Calculations on Re on the W site (Re_W) in tungsten diarsenide in C2/m (on 1 of 12 sublattice sites) with PET-OMat-S (machine-learned potential) yield a ΔE_sub of 0.43 eV.